{"compound": "S", "space_group": "P3_121", "method": "GW (G0W0@PBE)", "calculated energy gap [eV]": 3.09, "experimental value": "S (Fddd): band gap 2.65 eV (direct)"}
{"compound": "Ag2Al5Cu2Ni", "space_group": "Cm", "system": "(010) surface plane, t_film = 6.1 Å", "method": "r2SCAN", "calculated energy gap [eV]": 0.00}
{"compound": "Mo3S4SeTe", "space_group": "Cm", "system": "nanosheet, layer count 1", "method": "PBEsol", "calculated energy gap [eV]": 1.48}
{"compound": "MgTe2Zn", "space_group": "P3m1", "system": "(11-20) surface plane, t_film = 6.6 Å", "method": "HSE06@PBE", "calculated energy gap [eV]": 2.98}